Simulation summary

| Formula | Symmetry | Functional | B$_0$ [GPa] |
|---|---|---|---|
| MnRu$_2$PtNi$_4$ | P4/mmm | LDA | 274 |